First-principles data

Q: What does r²SCAN give for Y3HfAl8 in R3m?
A: The CIELAB lightness L* is 83, the CIE a* is -2, the b* is 4 and the chroma (C*ab) is 5.